Mg$_{2}$Al$_{2}$Se$_{3}$S$_{2}$ [P$\bar{3}$m1] / r2SCAN+rVV10 shifted to the HSE06 gap / calculated E$_{onset}$ − E$_{g}$: 1.07 eV / direct absorption onset at α = 10 μm⁻¹: 4.47 eV / optical absorption coefficient for vertical transitions at a wavelength of 589 nm: 0.00 per μm / limiting efficiency of a 0.5-micrometre-thick solar cell based on the direct absorption spectrum: 3.9 %
MnFe$_{4}$Ru [F$\bar{4}$3m] / r²SCAN / n(Mn 3d) per atom summed over filled states: 5.4 / barycentre of the filled part of the Mn 3d band referenced to the Fermi energy: -3.49 eV / n(Fe 3d) per atom summed over filled states: 6.8 / barycentre of the filled part of the Fe 3d band referenced to the Fermi energy: -2.61 eV / n(Ru 4d) per atom summed over filled states: 7.5 / barycentre of the filled part of the Ru 4d band referenced to the Fermi energy: -2.14 eV
Ti$_{2}$MnRu [P4/mmm] / r²SCAN / local magnetic moment on Ti: -0.47 μB / local magnetic moment on Mn: 1.77 μB / local magnetic moment on Ru: 0.16 μB
VP$_{4}$O$_{12}$ [P2$_{1}$] / r2SCAN+U / calculated band gap: 1.4 eV
Pd$_{2}$InO$_{4}$ [I4$_{1}$/a] / r²SCAN / stiffness matrix element C$_{16}$: 22.9 GPa
Ti3NbN4 [Pm-3m] / r²SCAN / absorptive part of the interband relative permittivity at 0.5 eV: 36 / absorptive part of the interband relative permittivity at 0.75 eV: 14 / absorptive part of the interband relative permittivity at 1 eV: 7.1 / absorptive part of the interband relative permittivity at 1.25 eV: 5.3 / absorptive part of the interband relative permittivity at 1.5 eV: 3.8 / absorptive part of the interband relative permittivity at 2 eV: 1.8
L12 Ti$_{3}$Hg / r²SCAN / stiffness matrix element C$_{11}$: 133 GPa / stiffness matrix element C$_{12}$: 106 GPa / stiffness matrix element C$_{44}$: 83.3 GPa
Ba2PdAuIn4 [Amm2] / r²SCAN / Ba 5d partial density of states at the Fermi level per eV per Ba atom: 0.52 / Pd 4d partial density of states at the Fermi level per eV per Pd atom: 0.20 / Au 5d partial density of states at the Fermi level per eV per Au atom: 0.088 / In 5s partial density of states at the Fermi level per eV per In atom: 0.076 / In 5p partial density of states at the Fermi level per eV per In atom: 0.54
Ta$_{2}$Ga$_{2}$Al [C2/c] / r²SCAN / nearest-neighbour Ga–Al distance: 2.51 Å / closest Ga–Ga contact distance: 2.51 Å / nearest-neighbour Ta–Ga distance: 2.71 Å
PbAc$_{2}$NiO$_{6}$ [C2/m] / r2SCAN+U / effective electron mass in the b direction: 0.39 m₀ / electron effective mass m$_{e}$* at 27° from the (001) normal: 0.46 m₀ / electron m* at 7° relative to [10$\bar{1}$]: 0.50 m₀
Sr$_{2}$ScNbO$_{6}$ [P2$_{1}$/c] / r²SCAN / VB1–VB2 splitting: 0.00 eV
LuUF$_{6}$ [Fm$\bar{3}$m] / r2SCAN+U / n(U 5f) per atom summed over filled states: 3.2 / centre of gravity of the occupied U 5f states with respect to the top of the valence band: -0.02 eV / n(F 2p) per atom summed over filled states: 5.5 / centre of gravity of the occupied F 2p states with respect to the top of the valence band: -6.88 eV